Relaxed structures from a DFT study of these cases:
- a regular As-As bond with added F near the interface of Al2O3 on As-terminated GaAs(001)
- a regular As-As bond near the interface of Al2O3 on As-terminated GaAs(001)

They can include metastable forms and reference structures, such as a clean host or a free molecule. Learned potentials proposed many of the starting structures, and made any amorphous part.

A periodic cell (Al56As56FGa48H4O78, charge -1), relaxed in HSE06:
243
Lattice="11.3358 0 0 0 11.3358 0 -0.0883 -0.3394 31.3893" pbc="T T T"
As 9.626 3.474 0.014
As 3.629 3.514 0.239
As 1.107 6.506 0.241
As 7.558 7.345 0.286
As 0.868 0.404 0.37
H 0.042 5.455 0.504
As 10.342 10.035 0.535
As 4.862 10.162 0.732
As 6.565 0.583 0.908
Ga 8.586 5.297 1.375
Ga 11.162 2.542 1.614
Ga 5.379 2.683 1.742
Ga 2.714 5.271 1.671
Ga 0.043 8.073 1.784
Ga 5.901 8.181 1.868
Ga 2.758 11.022 1.884
Ga 8.584 10.935 2.071
As 7.074 3.985 2.969
As 4.238 6.742 3.029
As 1.33 3.853 3.134
As 9.843 6.692 3.092
As 1.44 9.485 3.235
As 4.127 1.172 3.274
As 9.945 1.165 3.271
As 7.146 9.541 3.442
Ga 8.409 2.58 4.547
Ga 5.665 5.343 4.492
Ga 11.276 5.303 4.534
Ga 2.868 8.073 4.616
Ga 0.021 10.993 4.636
Ga 2.695 2.527 4.695
Ga 8.538 8.03 4.718
Ga 5.61 11.045 4.665
As 7.061 1.128 6.025
As 9.849 3.938 5.965
As 4.234 3.951 5.967
As 1.396 6.682 6
As 9.94 9.55 6.025
As 4.214 9.566 6.035
As 1.335 1.087 6.113
As 7.041 6.661 6.06
Ga 5.606 2.527 7.432
Ga 5.651 8.15 7.439
Ga 0.024 8.154 7.438
Ga 8.481 10.969 7.425
Ga 11.192 2.569 7.547
Ga 2.849 5.325 7.452
Ga 8.509 5.261 7.535
Ga 2.793 10.991 7.469
As 9.872 0.992 8.892
As 4.242 1.07 8.861
As 1.474 3.888 8.861
As 6.984 3.901 8.893
F 9.932 3.897 8.883
As 4.223 6.771 8.881
As 9.892 6.815 8.85
As 1.414 9.54 8.887
As 7.052 9.576 8.86
Ga 11.193 5.207 10.177
Ga 2.842 2.477 10.303
Ga 8.51 2.534 10.258
Ga 5.622 5.346 10.301
Ga 2.788 8.128 10.344
Ga 8.481 8.177 10.292
Ga 11.296 10.919 10.293
Ga 5.673 11.022 10.297
As 1.383 1.033 11.675
As 7.103 1.081 11.737
As 4.23 3.935 11.731
As 1.334 6.651 11.677
As 7.087 6.729 11.732
As 4.231 9.603 11.691
As 9.823 3.941 11.793
As 9.866 9.552 11.764
Ga 11.248 2.438 13.039
Ga 5.699 2.547 13.109
Ga 11.27 8.051 13.103
Ga 5.68 8.21 13.073
Ga 2.825 11.003 13.142
Ga 2.772 5.318 13.153
Ga 8.474 10.986 13.215
Ga 8.436 5.327 13.282
As 4.255 1.183 14.501
As 1.357 3.763 14.46
As 4.284 6.801 14.499
As 1.371 9.482 14.465
As 9.946 1.078 14.569
As 7.029 9.533 14.627
As 7.024 3.874 14.718
As 9.903 6.731 14.697
Ga 11.215 5.026 15.923
Ga 2.823 8.162 15.912
Ga 0.102 10.957 15.918
Ga 5.651 11.117 15.919
Ga 2.795 2.49 16.006
Ga 5.472 5.301 16.03
Ga 8.535 2.422 16.112
Ga 8.531 8.227 16.137
As 1.922 6.052 17.017
As 3.678 10.193 17.161
As 9.546 10.169 17.162
As 1.851 0.593 17.415
As 10.124 3.585 17.54
As 3.688 4.347 17.454
As 7.042 6.682 17.516
As 7.032 1.002 17.575
H 5.934 2.085 17.766
H 1.458 6.314 18.434
Al 8.695 5.213 18.601
Al 10.033 9.838 19.42
Al 4.229 10.256 19.502
O 9.732 6.117 19.707
Al 6.391 7.39 19.731
O 10.897 8.331 19.969
O 5.057 8.726 20.021
O 5.291 0.283 20.1
O 8.407 10.133 20.132
O 8.179 4.347 20.171
O 2.566 10.301 20.19
Al 7.27 0.135 20.254
O 2.722 1.991 20.277
O 2.229 7.488 20.255
Al 1.476 0.57 20.404
O 5.475 3.243 20.432
Al 1.184 9.073 20.408
O 0.057 10.651 20.428
O 5.121 6.256 20.467
O 8.259 1.606 20.566
Al 4.437 1.79 20.578
O 0.256 1.961 20.614
O 0.354 4.632 20.637
Al 3.938 7.551 20.714
Al 7.245 3.068 20.818
O 2.839 4.679 20.826
Al 1.548 5.906 20.802
O 7.739 7.751 20.802
Al 9.883 4.763 20.93
Al 9.586 7.425 20.93
Al 1.528 3.264 20.953
Al 4.589 4.692 21.139
Al 9.982 1.664 21.289
Al 7.872 9.254 21.852
O 9.692 3.271 22.07
O 7.203 10.931 22.11
O 9.739 6.058 22.184
O 9.601 8.909 22.153
O 1.056 9.051 22.181
O 1.77 0.623 22.285
O 4.397 1.698 22.35
O 3.767 7.724 22.448
Al 10.93 10.129 22.383
O 10.144 0.41 22.503
O 1.328 6.367 22.52
O 7.009 2.907 22.594
O 1.472 3.442 22.899
O 4.849 4.523 22.855
Al 3.399 0.393 23.021
Al 2.074 7.913 23.019
O 4.13 10.244 22.969
O 6.681 8.538 23.169
Al 4.941 8.817 23.272
Al 5.447 2.61 23.442
Al 8.566 3.065 23.416
Al 1.34 1.796 23.573
Al 7.517 0.233 23.738
Al 1.307 5.058 23.711
Al 9.537 5.935 23.908
O 8.639 1.554 24.23
O 11.202 10.333 24.189
O 6.019 0.94 24.363
O 8.486 4.513 24.364
Al 10.047 0.413 24.534
O 2.739 1.135 24.495
O 8.754 7.396 24.457
O -0.033 1.798 24.619
Al 4.603 5.055 24.587
O 2.762 5.6 24.588
O 8.657 10.424 24.556
O 11.098 5.368 24.658
O 2.059 8.481 24.673
Al 6.743 7.675 24.814
O 4.961 3.323 24.947
O 4.932 8.249 24.94
O 6.286 5.942 25.013
Al 9.12 8.897 25.329
Al 0.78 9.522 25.394
Al 7.496 4.9 25.831
Al 3.484 9.013 25.802
Al 5.614 0.373 25.995
O 4.253 10.603 25.95
Al 2.861 0.549 26.182
O 7.578 8.529 26.254
O 10.73 8.754 26.284
Al -0.017 1.98 26.401
Al 2.74 6.034 26.376
O 1.922 10.346 26.38
O 10.304 0.514 26.504
O 4.157 5.043 26.472
Al 10.826 5.122 26.501
O 8.988 5.619 26.596
Al 4.737 3.39 26.722
O 4.462 1.521 26.829
O 1.712 1.87 26.814
O 6.987 0.066 26.928
O 10.618 3.465 26.965
O 6.556 3.842 26.955
O 1.147 5.613 26.956
O 3.173 7.686 26.957
Al 7.718 8.409 27.979
Al 11.118 8.688 28.103
Al 10.332 0.311 28.274
O 3.773 3.162 28.404
Al 8.83 5.659 28.373
O 7.422 6.744 28.47
Al 6.943 0.136 28.642
Al 1.73 2.359 28.559
O 10.554 5.52 28.623
O 9.409 8.605 28.609
Al 4.452 1.406 28.741
O 11.214 1.768 28.708
Al 6.809 3.582 28.729
O 1.046 7.625 28.669
Al 2.966 7.715 28.749
O 0.202 10.341 28.652
O 8.474 4.036 28.87
Al 1.054 5.744 28.898
O 5.144 -0.232 28.991
O 6.239 1.938 28.978
O 8.805 0.01 29.107
O 2.669 0.893 29.054
Al 10.555 3.536 29.057
O 1.071 3.897 29.125
O 2.918 5.905 29.058
O 7.111 9.54 29.206
O 4.841 7.801 29.281
O 5.666 4.874 29.389
O 2.944 9.434 29.365
Al 3.91 4.495 29.622
Al 1.753 10.751 29.555
Al 6.112 6.586 29.732
Al 4.755 9.555 29.736
Al 8.795 9.723 29.958
H 6.849 0.413 30.839

A periodic cell (Al56As56FGa48H4O78, net moment 1 μB), relaxed in HSE06:
243
Lattice="11.3358 0 0 0 11.3358 0 -0.0883 -0.3394 31.3893" pbc="T T T"
As 9.614 3.452 0
As 1.064 6.528 0.233
As 3.624 3.54 0.257
As 7.523 7.284 0.288
As 1.059 0.504 0.395
H 0.01 5.474 0.522
As 10.276 10.088 0.481
As 4.907 10.181 0.702
As 6.582 0.62 0.886
Ga 8.569 5.273 1.341
Ga 11.219 2.5 1.51
Ga 2.694 5.313 1.643
Ga 5.394 2.697 1.718
Ga 11.302 8.156 1.702
Ga 5.906 8.2 1.836
Ga 2.85 11.09 1.849
Ga 8.582 10.943 2.005
As 7.087 3.986 2.979
As 4.223 6.785 3.007
As 1.286 3.878 3.079
As 9.842 6.705 3.068
As 9.954 1.18 3.23
As 1.454 9.526 3.164
As 4.184 1.2 3.291
As 7.142 9.576 3.414
Ga 5.643 5.362 4.418
Ga 8.437 2.578 4.522
Ga 11.272 5.327 4.502
Ga 2.655 2.552 4.582
Ga 2.849 8.121 4.563
Ga 8.566 8.089 4.648
Ga 0.015 10.99 4.56
Ga 5.641 11.067 4.655
As 4.128 4.01 5.867
As 1.375 1.069 6.047
As 7.086 1.159 6.029
As 9.879 3.929 6
As 1.384 6.723 5.963
As 7.012 6.741 5.983
As 4.217 9.595 6.008
As 9.944 9.585 6.025
Ga 5.472 2.542 7.234
Ga 11.304 2.505 7.435
Ga 2.79 5.359 7.412
Ga 8.545 5.424 7.359
Ga 0.028 8.164 7.407
Ga 5.648 8.204 7.413
Ga 8.494 11.008 7.431
Ga 2.831 11.011 7.454
As 6.702 4.276 8.505
As 4.275 1.12 8.847
As 1.415 3.9 8.848
As 4.194 6.813 8.837
As 9.996 0.994 8.882
As 9.935 6.768 8.854
As 1.442 9.542 8.861
As 7.093 9.578 8.854
F 7.466 2.873 9.473
Ga 2.833 2.489 10.281
Ga 0.001 5.312 10.255
Ga 5.566 5.468 10.332
Ga 2.818 8.177 10.328
Ga 8.515 8.164 10.282
Ga 0.046 10.898 10.304
Ga 5.711 11.026 10.267
Ga 8.825 2.125 10.658
As 1.436 1.029 11.683
As 4.272 3.918 11.696
As 1.416 6.691 11.715
As 7.124 6.742 11.729
As 4.274 9.621 11.685
As 9.916 3.966 11.761
As 9.908 9.538 11.752
As 7.116 0.946 11.877
Ga -0.014 2.435 13.06
Ga 5.74 2.561 13.13
Ga 11.295 8.059 13.126
Ga 5.716 8.222 13.08
Ga 2.842 5.297 13.167
Ga 2.871 11.003 13.155
Ga 8.46 5.322 13.276
Ga 8.538 10.883 13.318
As 4.296 1.183 14.498
As 1.409 3.766 14.467
As 4.325 6.807 14.492
As 1.411 9.484 14.465
As 9.991 1.071 14.571
As 7.069 3.88 14.714
As 9.93 6.72 14.69
As 7.051 9.484 14.684
Ga 11.252 5.027 15.926
Ga 2.866 8.17 15.916
Ga 0.145 10.951 15.934
Ga 5.69 11.126 15.932
Ga 2.838 2.484 16.013
Ga 5.515 5.315 16.035
Ga 8.57 2.411 16.116
Ga 8.565 8.192 16.186
As 1.959 6.063 16.999
As 3.716 10.199 17.165
As 9.576 10.16 17.161
As 1.891 0.599 17.404
As 3.724 4.356 17.443
As 10.158 3.584 17.527
As 7.062 6.664 17.537
As 7.054 1.025 17.565
H 5.962 2.12 17.713
H 1.516 6.35 18.412
Al 8.711 5.189 18.617
Al 10.018 9.839 19.443
Al 4.223 10.253 19.527
O 9.734 6.101 19.719
Al 6.373 7.381 19.75
O 10.876 8.326 19.967
O 5.04 8.713 20.023
O 5.297 0.282 20.104
O 8.381 10.124 20.126
O 8.187 4.319 20.163
O 2.551 10.293 20.186
Al 7.256 0.119 20.322
O 2.709 1.971 20.286
O 2.207 7.469 20.256
O 5.466 3.237 20.433
Al 1.164 9.062 20.418
O 0.05 10.645 20.427
Al 1.463 0.557 20.458
O 5.101 6.248 20.466
O 8.243 1.593 20.58
Al 4.426 1.785 20.595
O 0.243 1.95 20.628
O 0.345 4.618 20.649
Al 3.915 7.542 20.725
Al 7.236 3.061 20.832
O 2.828 4.663 20.83
Al 1.537 5.89 20.832
O 7.728 7.736 20.805
Al 9.578 7.413 20.939
Al 1.516 3.249 20.979
Al 9.879 4.751 20.957
Al 4.578 4.685 21.15
Al 9.971 1.653 21.313
Al 7.853 9.227 21.879
O 9.678 3.261 22.085
O 7.196 10.911 22.132
O 9.725 6.052 22.196
O 9.587 8.898 22.151
O 1.038 9.04 22.188
O 1.757 0.617 22.312
O 4.38 1.703 22.36
Al 10.912 10.113 22.416
O 10.13 0.392 22.512
O 1.31 6.357 22.538
O 3.741 7.72 22.455
O 6.997 2.905 22.602
O 1.455 3.433 22.918
O 4.839 4.527 22.86
O 4.13 10.249 22.928
Al 3.393 0.394 23.046
Al 2.051 7.904 23.043
O 6.653 8.521 23.167
Al 4.915 8.818 23.279
Al 8.553 3.057 23.436
Al 5.434 2.612 23.452
Al 1.321 1.788 23.61
Al 1.29 5.05 23.738
Al 7.501 0.222 23.764
Al 9.521 5.933 23.925
O 8.623 1.541 24.242
O 11.181 10.318 24.212
O 5.996 0.94 24.356
O 8.468 4.511 24.369
O 2.728 1.129 24.514
O 8.74 7.399 24.456
Al 10.028 0.399 24.573
O -0.058 1.782 24.646
Al 4.586 5.06 24.596
O 2.748 5.605 24.598
O 8.639 10.408 24.566
O 11.081 5.366 24.671
O 2.038 8.487 24.689
Al 6.717 7.673 24.82
O 4.935 3.326 24.949
O 4.907 8.257 24.945
O 6.266 5.942 25.013
Al 9.102 8.886 25.354
Al 0.756 9.515 25.429
Al 7.477 4.904 25.834
Al 3.46 9.017 25.822
O 4.229 10.608 25.948
Al 5.586 0.379 25.99
Al 2.835 0.554 26.209
O 7.547 8.519 26.253
O 10.706 8.749 26.314
Al -0.053 1.967 26.441
Al 2.726 6.037 26.393
O 1.902 10.346 26.403
O 10.273 0.49 26.523
O 4.146 5.049 26.48
Al 10.807 5.128 26.518
O 8.966 5.629 26.593
Al 4.72 3.395 26.724
O 4.446 1.532 26.824
O 1.687 1.889 26.806
O 6.97 0.072 26.902
O 6.542 3.838 26.945
O 10.583 3.467 26.971
O 1.133 5.609 26.962
O 3.154 7.689 26.971
Al 7.676 8.389 27.976
Al 11.08 8.688 28.147
Al 10.295 0.283 28.303
O 3.738 3.163 28.407
Al 8.81 5.664 28.372
Al 1.726 2.369 28.549
O 7.389 6.726 28.472
Al 6.922 0.146 28.615
O 10.535 5.526 28.61
O 9.356 8.603 28.615
Al 4.437 1.409 28.725
O 11.181 1.759 28.683
Al 6.799 3.58 28.717
O 1.024 7.627 28.686
O 0.187 10.339 28.691
Al 2.946 7.719 28.766
O 8.462 4.036 28.863
Al 1.032 5.744 28.903
O 5.132 -0.218 28.976
O 2.667 0.89 28.994
O 6.222 1.943 28.964
Al 10.526 3.528 29.034
O 8.746 -0.023 29.104
O 1.04 3.891 29.127
O 2.893 5.902 29.063
O 7.014 9.508 29.183
O 4.819 7.776 29.287
O 5.643 4.854 29.37
O 2.956 9.439 29.372
Al 3.891 4.498 29.62
Al 1.77 10.764 29.56
Al 6.079 6.558 29.733
Al 4.8 9.543 29.7
Al 8.688 9.685 29.994
H 6.866 0.491 30.826
